Simulation summary

Formula & Symmetry & Theory & Theoretical band gap [eV] \\
\hline
Al$_3$AsSe$_3$ & Cm, no. 8 & HSE06+D3 & 1.92 \\
Cs$_2$Cu$_2$ZrTe$_4$ & C222, no. 21 & r²SCAN & 1.55 \\